{"formula": "Si(111):H, one H on each top Si atom, after substituting I for 5.2 H per nm²", "case": "removal of one surface atom as SiI2(g), surface unit cell of 1.15 nm²", "xc": "RPBE//r²SCAN+rVV10", "remark": "not checked against measurements; an upper bound", "removal energy of the most easily removed site found, with surface species providing any ligands [eV]": 3.92}
{"formula": "copper (111) surface, bare before adsorption, with 1.5 × 10¹⁴ Br atoms/cm² adsorbed", "case": "removal of one surface atom as Cu(g), surface unit cell of 0.66 nm²", "xc": "RPBE//r²SCAN+rVV10", "remark": "not checked against measurements; an upper bound", "removal energy of the most easily removed site found, with surface species providing any ligands [eV]": 3.52}